DFT results

When Sr3In3Ga2 (Cmcm) is calculated with r²SCAN, the net spin moment is 0.0 μB per atom.
We ran r²SCAN on Co13Fe2 (#12) and found that its heat of formation is -0.1 eV/atom.